Calculations on an ordered monolayer of the carboxylic acid C13H23F3O2 (R-COOH → RCOO* + ½ H2, R = 12,12,12-trifluorododecyl) on clean Al(111) (4.15 × 10¹⁴ molecules/cm², 2 per cell) with rev-vdW-DF2 yield a number of gauche bonds in the tails of 0 per cell, a mean number of bonds to the surface of 2 per molecule and a mean bond length from the molecule's O to the surface's Al of 1.93 Å.
With RPBE, we obtain for a single Ni adatom on Mo(211) (remark: the same calculation in r2SCAN+rVV10 missed its lab check on barriers) a hopping diffusion barrier in the easiest direction of 0.382 eV, a hopping diffusion barrier in the second easiest direction of 1.174 eV and a barrier for exchange with a surface atom of 1.458 eV.
With LAK on r2SCAN geometries, we obtain for heavily carbon-doped GaP (F-43m, 1.5×10²¹ dopant atoms/cm³ on 6.25% of the phosphorus sites) (neutral dopants arranged periodically, fixed undoped r2SCAN cell, without spin-orbit interaction) (remark: not checked against measurements) a band velocity relative to the undoped band's (corrected for the array's band folding, at the Fermi surface) of 0.97, a spectral weight kept by the unfolded band (at the Fermi surface) of 98 %, a share of the band on C (at the Fermi surface) of 4.3 % and a share of the band on the replaced atom before doping (at the Fermi surface) of 4.5 %.
Calculations on crystalline germanium (Fd-3m) doped to 1.4×10²¹ cm⁻³ with substitutional beryllium (3.12 atomic percent) (periodic arrangement of neutral dopant atoms, undoped bulk r2SCAN cell dimensions, without spin-orbit coupling, E$_{CBM}$ evaluated at L) with LAK on r2SCAN geometries (remark: the same calculation in HSE06 missed its lab check) yield a rise of the absorption edge (undoped host with as many holes in rigid bands) of 1.239 eV, an optical effective mass (undoped host with as many holes in rigid bands) of 0.372 m_e and a unscreened plasma energy (undoped host with as many holes in rigid bands) of 3.18 eV.
Calculations on a defect pair of antisite gallium on the arsenic sublattice and a vacant arsenic site in gallium monoarsenide (GaAs) (charge +1, atom: Ga with 3 Ga at 2.42 to 2.48 Å, part of the defect) with r2SCAN ΔSCF (remark: such values missed their lab check, which had only other elements; one k-point can split like atoms by about 0.3 eV; less sure, as charge may have moved towards the hole) yield a core-level Ga 2p binding-energy shift (relative to the perfect crystal) of -0.40 eV and a final-state (screening) part of the Ga 2p shift (relative to the perfect crystal) of -0.20 eV.
Calculations on a Ga atom (with a share of the trapped electrons; neighbours O at 1.83, 1.86 and 1.91 Å; nearest metal In at 2.64 Å; 3.37 Å from the defect) at interstitial H (charge -1; as a hydroxyl; nearest metals In at 2.6 Å, In at 2.8 Å, In at 2.8 Å, In at 2.8 Å and Ga at 2.8 Å) in amorphous In-Ga oxide (In:Ga = 2:1) with r2SCAN ΔSCF (remark: not checked against measurements; a learned potential made the glass; metals trap two of the electrons, and in HSE06 such forms are almost never as stable as charge +1; includes a lasting rearrangement of the glass; without the cell's charged background, about 0.2 eV higher per unit of positive charge) yield a core-level Ga 2p binding-energy shift (relative to its element's mean in the defect-free film) of -0.18 eV.
Calculations on the recoil ejection of H2O from the surface of reconstructed a-InGaZnO$_4$ surface with OH, further modified with 5.2 HCl per nm² (single-trajectory MD, 1.122 eV outward-normal recoil of the intact H$_2$O, which has no covalent bonds to the surface and its O 1.08 Å below the highest atom, 1.16 nm² cell, 0 K) with r2SCAN molecular dynamics (remark: may be off, as the trajectory didn't conserve energy well; a learned potential made the glass) yield a kinetic energy of the H2O along the normal (at 16.3 fs) of 0.86 eV, a kinetic energy of the H2O along the normal (at 34.3 fs) of 0.59 eV, a kinetic energy of the H2O along the normal (at 55.3 fs) of 0.44 eV, a kinetic energy of the H2O along the normal (at 79.3 fs) of 0.36 eV, a kinetic energy of the H2O along the normal (at 106.3 fs) of 0.30 eV and a kinetic energy of the H2O along the normal (at 134.8 fs) of 0.27 eV.
Calculations on a self-supporting film (orientation (110), thickness 1.32 nm) of Os$_2$Al$_3$ [I4/mmm] (6-layer slab) with DFT-r2SCAN (remark: this method missed its lab check on elements' work functions) yield a work function of 4.87 eV.